DFT results

Pb₃CdSSe₃ [#99], +1% biaxial strain in the (001) plane
functional: r²SCAN
energy relative to the unstrained structure: 2.033 meV per atom
mean in-plane stress (negative in compression): 1.269 GPa

LaPd₂Al₂ [#129], +1.5% biaxial strain in the (001) plane
functional: PET-OMAD-S (machine-learned potential)
energy relative to the unstrained structure: 2.130 meV per atom
mean in-plane stress (negative in compression): 0.934 GPa

Cs2UO2Cl4 [C2/m], +2.25% biaxial strain in the (001) plane, other dimensions held
functional: GGA-PBEsol
energy relative to the unstrained structure: 2.675 meV per atom
mean in-plane stress (negative in compression): 0.621 GPa

SiF₄ [#15], +1% biaxial strain in the (001) plane
functional: rVV10
energy relative to the unstrained structure: 0.182 meV per atom
mean in-plane stress (negative in compression): 0.213 GPa

Ca2Al2Te5 [P-3m1], +1.6% biaxial strain in the (0001) plane
functional: rev-vdW-DF2
energy relative to the unstrained structure: 3.374 meV per atom
mean in-plane stress (negative in compression): 1.021 GPa

Nb₂PtPd₃ [#25], +1.5% biaxial strain in the (100) plane
functional: PET-OMAD-S (machine-learned potential)
energy relative to the unstrained structure: 7.310 meV per atom
mean in-plane stress (negative in compression): 5.072 GPa

C11H7N [P21], +1.5% biaxial strain in the (001) plane
functional: PET-MAD-S 1.6+D3(BJ) (machine-learned potential)
energy relative to the unstrained structure: 0.236 meV per atom
mean in-plane stress (negative in compression): 0.210 GPa

ordered PbGe₀.₇₅Sn₀.₂₅ [#35], +2% biaxial strain in the (100) plane
functional: PET-OMat-S (machine-learned potential)
remark: doubtful: it relaxed to a cell whose proportions differ from the given one's by over 8%
energy relative to the unstrained structure: 4.471 meV per atom
mean in-plane stress (negative in compression): 1.003 GPa

Nb2Co [P-3m1], -3% biaxial strain in the (0001) plane
functional: SevenNet-0 (machine-learned potential)
energy relative to the unstrained structure: 16.52 meV per atom
mean in-plane stress (negative in compression): -5.566 GPa

orthorhombic perovskite KNbO₃, +1.5% shear strain between [001] and [100]
functional: GGA-PBEsol
energy relative to the unstrained structure: 0.673 meV per atom
shear stress σs: 1.205 GPa

Ag₂PdO₂ [#71], +1% biaxial strain in the (010) plane
functional: GGA-PBEsol
energy relative to the unstrained structure: 0.932 meV per atom
mean in-plane stress (negative in compression): 1.315 GPa

Rb₂K₂AuBr₂Cl [#10], +3.6% biaxial strain in the (001) plane
functional: r²SCAN
energy relative to the unstrained structure: 5.095 meV per atom
mean in-plane stress (negative in compression): 0.602 GPa